DFT results

formula, symmetry, method, lowest optical phonon frequency at Γ (imaginary shown as negative) [cm^-1]
tetragonal W2CrO9, "P4/mmm, No. 123", PET-OMat-S (machine-learned potential), -234.5
tetragonal ordered InP0.8As0.2, "I-4, No. 82", DFT (PBE), 67.05